Simulation summary

When the band of the skeletal bend at Si bonded to C and three O (mixed with the skeletal bend at C bonded to two C and Si; skeletal bend at CH bonded to two C; one mode per cell) at the reacting site after the step O-H* + SiPh(OMe)3 → O-SiPh(OMe)2* + MeOH on α-cristobalite SiO₂(101) surface with 4.9 single silanol groups per nm² (slab model with a cell area of 1.6 nm²) is calculated with r²SCAN+rVV10 (remark: not checked against measurements; the product may have lower forms), the IR band intensity per simulation cell (electric field along the surface normal) is 0.2 km/mol.
When a surface Ga atom (bonded to 3 As, and to Cl of the adsorbate; 0.4 Å below the adsorbate-free surface's top heavy atom) beside reacted SiH2Cl2 (split into ClH2Si (on As) and Cl (on Ga)) on clean In₀.₅Ga₀.₅As(110) (coverage = 0.69/nm2) is calculated with r²SCAN+rVV10 (remark: the alloy is an ordered stand-in; other products may be lower), the shortest Ga-As bond distance is 2.43 Å, the length of the longest gallium–arsenic bond is 2.58 Å and the gallium–chlorine bond distance to the adsorbate is 2.20 Å.